Simulation summary

t-Hf0.5Zr0.5O2 (101) slab in vacuum (P42/nmc, 5 cation layers), alternating Hf/Zr planes, 2 F substituting for each of 1 O per 45 Å² per side, indexed to a 3.6 × 3.6 × 5.2 Å cell / r2SCAN+rVV10 (remark: not checked against measurements; the bare film is only metastable) / total-energy change per oxygen atom of the bare film replaced by 2 F, with uptake of HF and release of H2O (exothermic if negative): -2.627 eV / ΔIP vs. bare film (bulk VBM reference, mean of both surfaces): 0.78 eV
unsupported 4-cation-layer (001) slab cleaved from ferroelectric o-HfO2 (Pca21), P ∥ c, 1×2 cell, 1 O²⁻ moved (P− face → P+ face) per 52 Å² / r2SCAN on r2SCAN+rVV10 geometries (remark: not checked against measurements; it may have no barrier to the lower form; rough, as the bare film leaves this phase; only metastable) / ΔE per added surface charge pair vs. the bare slab (ΔE < 0 is favorable): 3.007 eV